DFT results

r2SCAN+rVV10 predicts that Cu2SbTe2 (P63/mmc, #194) has a single-crystal elastic constant C11 of 100 GPa, a single-crystal elastic constant C12 of 50.7 GPa, a single-crystal elastic constant C13 of 25.1 GPa, a single-crystal elastic constant C33 of 53.3 GPa and a single-crystal elastic constant C44 of 10.4 GPa.
r2SCAN meta-GGA gives TmOsB2 (Pnma, #62) a single-crystal elastic constant C44 of 182 GPa, a single-crystal elastic constant C55 of 161 GPa and a single-crystal elastic constant C66 of 106 GPa.
r2SCAN meta-GGA gives Y4Rh3Zn (Pmmm) a single-crystal elastic constant C11 of 157 GPa, a single-crystal elastic constant C12 of 74.7 GPa, a single-crystal elastic constant C13 of 78.4 GPa, a single-crystal elastic constant C22 of 147 GPa, a single-crystal elastic constant C23 of 71.8 GPa and a single-crystal elastic constant C33 of 155 GPa.
r2SCAN meta-GGA predicts that SrAg2F6 (P21/m) has a single-crystal elastic constant C46 of 6.8 GPa.
r2SCAN meta-GGA predicts that Ba2Ca2Mg15 (R-3m) has a single-crystal elastic constant C11 of 58.0 GPa, a single-crystal elastic constant C12 of 17.3 GPa, a single-crystal elastic constant C13 of 13.8 GPa, a single-crystal elastic constant C33 of 57.6 GPa, a single-crystal elastic constant C44 of 17.4 GPa and a single-crystal elastic constant C14 of -2.7 GPa.
r2SCAN meta-GGA gives LaRhPtAl2 (P4/nmm, #129) a single-crystal elastic constant C11 of 176 GPa, a single-crystal elastic constant C12 of 107 GPa, a single-crystal elastic constant C13 of 94.0 GPa, a single-crystal elastic constant C33 of 180 GPa, a single-crystal elastic constant C44 of 36.9 GPa and a single-crystal elastic constant C66 of 38.7 GPa.
r2SCAN+rVV10 gives C5H4NBr3 (C2/m) a single-crystal elastic constant C44 of 0.2 GPa, a single-crystal elastic constant C55 of 4.7 GPa, a single-crystal elastic constant C66 of 1.5 GPa, a single-crystal elastic constant C15 of 6.2 GPa, a single-crystal elastic constant C25 of 0.9 GPa and a single-crystal elastic constant C35 of -1.0 GPa.
r2SCAN meta-GGA gives Ba2Pd2In3 (C2/m) a single-crystal elastic constant C46 of 1.4 GPa.
r2SCAN meta-GGA gives Ho2NiSn6 (Cmmm, #65) a single-crystal elastic constant C44 of 41.2 GPa, a single-crystal elastic constant C55 of 61.5 GPa and a single-crystal elastic constant C66 of 45.9 GPa.
r2SCAN+rVV10 predicts that CsUTiTe5 (Pmma) has a single-crystal elastic constant C11 of 85.6 GPa, a single-crystal elastic constant C12 of 10.3 GPa, a single-crystal elastic constant C13 of 16.1 GPa, a single-crystal elastic constant C22 of 33.1 GPa, a single-crystal elastic constant C23 of 13.5 GPa and a single-crystal elastic constant C33 of 50.5 GPa.
r2SCAN meta-GGA predicts that BaBi2O6 (Fddd) (remark: elastically unstable) has a single-crystal elastic constant C11 of 152 GPa, a single-crystal elastic constant C12 of 55.0 GPa, a single-crystal elastic constant C13 of 48.5 GPa, a single-crystal elastic constant C22 of 102 GPa, a single-crystal elastic constant C23 of 72.5 GPa and a single-crystal elastic constant C33 of 152 GPa.
r2SCAN meta-GGA gives Y2Ag3BiSe6 (C2/m) a single-crystal elastic constant C46 of 9.1 GPa.
r2SCAN meta-GGA gives ScZrNi2Al4 (Amm2) a single-crystal elastic constant C11 of 195 GPa, a single-crystal elastic constant C12 of 110 GPa, a single-crystal elastic constant C13 of 69.5 GPa, a single-crystal elastic constant C22 of 236 GPa, a single-crystal elastic constant C23 of 58.2 GPa and a single-crystal elastic constant C33 of 235 GPa.
r2SCAN+rVV10 predicts that C16H15AgN4O3S (P-1, #2) has a single-crystal elastic constant C24 of 2.5 GPa, a single-crystal elastic constant C25 of 1.2 GPa, a single-crystal elastic constant C26 of 0.5 GPa, a single-crystal elastic constant C34 of -1.0 GPa, a single-crystal elastic constant C35 of -2.8 GPa and a single-crystal elastic constant C36 of 2.8 GPa.
r2SCAN meta-GGA predicts that Au6Zn8Ge (R-3, #148) has a single-crystal elastic constant C11 of 143 GPa, a single-crystal elastic constant C12 of 94.0 GPa, a single-crystal elastic constant C13 of 84.7 GPa, a single-crystal elastic constant C33 of 161 GPa, a single-crystal elastic constant C44 of 28.3 GPa and a single-crystal elastic constant C14 of -0.3 GPa.
r2SCAN+rVV10 predicts that Rb2CeAg2Se4 (C2/m, #12) has a single-crystal elastic constant C44 of 13.2 GPa, a single-crystal elastic constant C55 of 18.9 GPa, a single-crystal elastic constant C66 of 20.6 GPa, a single-crystal elastic constant C15 of 0.1 GPa, a single-crystal elastic constant C25 of -0.5 GPa and a single-crystal elastic constant C35 of 0.6 GPa.
r2SCAN meta-GGA predicts that BaAg2Bi2O6 (C2/m, #12) has a single-crystal elastic constant C11 of 112 GPa, a single-crystal elastic constant C12 of 56.3 GPa, a single-crystal elastic constant C13 of 32.2 GPa, a single-crystal elastic constant C22 of 117 GPa, a single-crystal elastic constant C23 of 42.8 GPa and a single-crystal elastic constant C33 of 131 GPa.
r2SCAN meta-GGA predicts that K2(OH)Br (P21/m, #11) has a single-crystal elastic constant C11 of 29.1 GPa, a single-crystal elastic constant C12 of 8.8 GPa, a single-crystal elastic constant C13 of 10.2 GPa, a single-crystal elastic constant C22 of 39.8 GPa, a single-crystal elastic constant C23 of 16.5 GPa and a single-crystal elastic constant C33 of 33.6 GPa.
r2SCAN meta-GGA gives In6SbO12 (R-3, #148) a single-crystal elastic constant C15 of -6.1 GPa.
r2SCAN meta-GGA gives Y2ZnIn2 (C2/m) a single-crystal elastic constant C46 of -0.6 GPa.
r2SCAN meta-GGA predicts that ordered Mg0.5Zn0.5O (Pna21, #33) has a single-crystal elastic constant C11 of 206 GPa, a single-crystal elastic constant C12 of 115 GPa, a single-crystal elastic constant C13 of 103 GPa, a single-crystal elastic constant C22 of 203 GPa, a single-crystal elastic constant C23 of 102 GPa and a single-crystal elastic constant C33 of 185 GPa.
r2SCAN meta-GGA predicts that Y6ScS8 (Fm-3m) has a single-crystal elastic constant C11 of 211 GPa, a single-crystal elastic constant C12 of 25.6 GPa and a single-crystal elastic constant C44 of 36.9 GPa.
r2SCAN+rVV10 predicts that Pa2SnS6 (C2/c, #15) has a single-crystal elastic constant C46 of -5.5 GPa.
r2SCAN meta-GGA predicts that Ca2PdSnO6 (P21/c, #14) has a single-crystal elastic constant C11 of 251 GPa, a single-crystal elastic constant C12 of 139 GPa, a single-crystal elastic constant C13 of 101 GPa, a single-crystal elastic constant C22 of 282 GPa, a single-crystal elastic constant C23 of 102 GPa and a single-crystal elastic constant C33 of 293 GPa.